Simulation summary

With r2SCAN, we obtain for Sc4RhZn3 in P4/mmm a L* of 73, a CIELAB a* (+ red, − green) of 2, a CIELAB b* (+ yellow, − blue) of 4 and a chroma in the CIE L*a*b* colour space of 4.